Simulation summary

At the r2SCAN level, quadruple perovskite AgCu₃V₄O₁₂ (110) (terminated by 2 O, with Cu₂V₂O₂ beneath) shows a vacuum work function of 5.65 eV.
According to r2SCAN with HSE06 band edges, Er on Hf's site in Er2HfS5 (space group Pnma) (remark: further charges may be stable) has a number of unpaired non-4f electrons (q = 0) of 1 and a number of unpaired non-4f electrons (q = -1) of 0.00.
At the r2SCAN level, the (100) surface of TiSn2O4 (space group P42/mbc) (ending in Sn (out of SnO2) over 2 O (out of SnO2) and Sn) shows a direction-averaged surface stress (tensile positive) of -0.2 N/m.
At the r2SCAN level, B2 TiCo (100) (space group Pm3̄m, #221) (Co-terminated, with Ti beneath) shows a vacuum work function of 4.28 eV.